DFT results

Task: estimate the HSE06 result for CsRbNa₄As₂ (Pmm2, orthorhombic).
Answer: mean atomic volume 33 Å3/atom

Q: What does rev-vdW-DF2 give for a freestanding sheet of PbO (Pnma, orthorhombic) (1L) (remark: doubtful)?
A: The orientationally averaged effective hole mass (harmonic average) is 0.536 m0.

Task: estimate the PBEsol result for a Cd_Zn center (14-fold site) in LaPd₄Zn₈ (C2/m, monoclinic) (substituted fraction x = 1/16).
Answer: density of states within about 0.4 eV of the Fermi energy 0.459 states/eV per atom

Q: What does evGW@r2SCAN give for ordered Hg₀.₅Zn₀.₅Se (P1, triclinic)?
A: The calculated widest DOS gap near the Fermi level EF is 0.606 eV and the calculated energy gap between occupied and unoccupied states is 0.606 eV.

Task: estimate the PET-OMat-S (machine-learned potential) result for Ti₂Ni₃PdSi₂Ge₂ (C2, monoclinic).
Answer: incompressibility 147 GPa

Task: estimate the PBEsol result for the (100) surface of CaY2O2 (I4/mmm) (3.9 Å film) (remark: doubtful).
Answer: density of states within about 0.2 eV of the Fermi energy 0.988 states/eV per atom

Q: What does r2SCANh give for a neutral V_O center (2-fold site) in SrSnP₂O₈ (P3̄, trigonal) (simulation box of 36 atoms)?
A: The calculated widest DOS gap near the Fermi level EF is 5.285 eV and the calculated energy gap between occupied and unoccupied states is 5.285 eV.
Experiment gives undoped SrSnP2O8 (phase not stated) an optical gap of 3.76 eV (UV absorption edge, UV-Vis absorption).

Q: What does PBEsol give for a Ge_In center (site 1 of 2) in Zr₅AgIn₄ (P4/mmm, tetragonal) (substituted fraction x = 1/16)?
A: The density of states within about 0.4 eV of the Fermi energy is 0.679 states/eV per atom.